cubic perovskite SrCsF3; DFT (PBEsol); compression modulus: 45 GPa
hcp Sc (P63/mmc); PET-OMat-S (machine-learned potential); compression modulus: 50 GPa; vs experimental value: bulk modulus 56.6 GPa (α, close-packed hexagonal, 300 K)